Calculated properties

Formula	Space group	Case	Theory	Remark	Result	measured
Cu<sub>5</sub>Co<sub>2</sub>PtNi<sub>6</sub>	Cm	-	PET-OMat-S (machine-learned potential)	-	bulk elastic modulus 179 GPa	-
Ba2MgAl3Ge4	P-4m2	neutral Al vacancy (4-fold site), 30-atom cell	MS-PBEl	-	electronic DOS in a window of about ±0.4 eV centered on the Fermi energy 0.189 states/eV per atom	-
AgBiF4	P4/mmm	-	r2SCAN	-	E<sub>f</sub> -2.13 eV atom⁻¹	-
LaY<sub>2</sub>AlO<sub>6</sub>	Pmn2<sub>1</sub>	-	r2SCAN	-	a 8.921 angstrom; b 5.585 angstrom; unit-cell parameter c 5.586 angstrom	-
MgRuNiAl(110)	F-43m	t<sub>film</sub> = 4.2 Å	r2SCAN	-	mean nearest-neighbour distance 2.522 angstrom; geometric slab thickness excluding atomic radii 3.119 angstrom; smallest interatomic separation 2.475 angstrom	-
Zr<sub>3</sub>Rh<sub>2</sub>AuAl<sub>3</sub>(10-10)	P-62m	t<sub>film</sub> = 12.5 Å	HSE06	doubtful: it includes the strain energy of another functional's geometry	surface energy γ 2.17 J/m²	-
Ruddlesden-Popper Ba2SnO4	I4/mmm	-	TPSSh	-	calculated largest gap near E<sub>F</sub> 3.949 eV; calculated highest occupied to lowest unoccupied eigenvalue gap 3.949 eV	-
Ba<sub>3</sub>NiO<sub>4</sub>	R-3c	rhenium substitutional on nickel (Re<sub>Ni</sub>), substituted fraction x = 1/4	PBEsol	-	cell spin magnetic moment 7 Bohr magnetons; maximum local spin moment 1.140 Bohr magnetons	-
B<sub>3</sub>P<sub>2</sub>As(11-20)	P3m1	t<sub>film</sub> = 4.9 Å	PBEsol	-	calculated band-gap energy 0.00 eV	-
Hf5Zr7Fe2Ni2	C2	-	PET-OMat-S (machine-learned potential)	-	atomic volume 19.3 Å^3/atom	-
ordered W<sub>0.5</sub>Mo<sub>0.5</sub>Se<sub>1.5</sub>Te<sub>0.5</sub>	P-3m1	bismuth substitutional on tellurium (Bi<sub>Te</sub>), substituted fraction x = 1/8	PET-OMat-S+D3(BJ) (machine-learned potential)	-	substitutional energy 1.09 eV	-
TiCu<sub>2</sub>(100)	Cmcm	t<sub>film</sub> = 15.7 Å	r2SCAN	-	surface energy γ 2.35 J/m²	-
orpiment (arsenic trisulfide)	P2<sub>1</sub>/c	-	rSCAN	-	calculated largest gap near E<sub>F</sub> 2.102 eV; calculated highest occupied to lowest unoccupied eigenvalue gap 2.102 eV	band gap 2.5 eV (monoclinic)
Ir<sub>2</sub>Co(110)	I4/mmm	t<sub>film</sub> = 9.4 Å	HSE06	doubtful	vacuum work function 4.97 eV	-
VNi5	Cmmm	(100) surface, 7.0 Å film	PET-OMat-S (machine-learned potential)	-	surface energy γ 2.59 J/m²	-
Ga<sub>6</sub>PAs<sub>3</sub>Sb<sub>2</sub>	C2	cadmium substitutional on gallium (Cd<sub>Ga</sub>) (next to 2 As, 1 P and 1 Sb), substituted fraction x = 1/24	HSE06	-	calculated largest gap near E<sub>F</sub> 0.790 eV; calculated highest occupied to lowest unoccupied eigenvalue gap 0.000 eV	-